Computed values

- single Mo adatom at an A step (with a square microfacet) of Pt(111): RPBE (remark: the adatom is metastable, as it's lower once it enters or rearranges the surface; functionals disagree on its spin) ΔE(terrace → step foot) -1.195 eV
- Cr/Pd(111) (single adatom, B step, triangular microfacet): PBEsol (remark: the adatom is metastable, as it's lower once it enters or rearranges the surface) ΔE(terrace → step foot) -0.943 eV
- Al monomer at a close-packed step on W(110): RPBE ΔE(terrace → step foot) -0.664 eV
- a single Mg adatom at an A step (with a square microfacet) of Ir(111): PBEsol ΔE(terrace → step foot) -1.111 eV
- Ag/Al(111) (single adatom, B step, triangular microfacet): RPBE ΔE(terrace → step foot) -0.542 eV